Crystal & Symmetry & System & Functional & Result \\
\hline
SnGe2SiS8 & P-4 & - & DFT-PBEsol & median energy of the optical transitions 5.339 eV \\
ordered Cs0.5K0.5IO3 & Pm & - & DFT (r2SCAN) & median energy of the optical transitions 8.125 eV \\
Ca3CdS4 & Pmmm & - & DFT (r2SCAN) & median energy of the optical transitions 6.396 eV \\
ordered Mg0.2Cd0.4Zn0.4O & F222 & - & hybrid DFT (HSE06) & median energy of the optical transitions 8.533 eV \\
MgGeIn2O5 & P3m1 & - & rev-vdW-DF2 & median energy of the optical transitions 5.319 eV \\
CsAgCdSe2 & I-4m2 & - & mTASK & median energy of the optical transitions 7.154 eV \\
CaSbO3 & R-3 & using the CaBiO3 cell parameters & DFT-PBEsol & median energy of the optical transitions 5.050 eV \\
hexagonal MoSi2 & - & uniaxial [11-20] strain of -1% & DFT (r2SCAN) & median energy of the optical transitions 3.364 eV; energy relative to the unstrained cell 1.746 meV/atom; uniaxial stress, positive in tension -4.127 GPa \\
wurtzstannite Cu2ZnSnS4 & - & at 12 GPa & DFT (r2SCAN) & median energy of the optical transitions 5.478 eV \\
ordered W0.75Mo0.25O3 & I4mm & uniaxial [100] strain of -1.2% & TASK & median energy of the optical transitions 5.595 eV \\
Ag2InGaGeO6 & C2 & - & DFT (r2SCAN) & median energy of the optical transitions 7.833 eV \\
Cs3InF6 & I4/mmm & - & DFT (r2SCAN) & median energy of the optical transitions 13.94 eV \\
orthorhombic PbO & - & - & r2SCAN+rVV10 & median energy of the optical transitions 5.285 eV \\
Ba2CuInO3S & P4/nmm & +4.5% shear strain between [110] and [001] & hybrid DFT (HSE06) & median energy of the optical transitions 7.781 eV \\
NaZrPO5 & C2/c & biaxial ε_∥ = +1.2%, (001) plane & DFT-PBEsol & median energy of the optical transitions 9.332 eV; energy relative to the unstrained cell 1.517 meV/atom; mean in-plane stress, positive in tension 1.857 GPa \\
KSbN2 & Fd-3m & - & DFT (r2SCAN) & median energy of the optical transitions 5.671 eV \\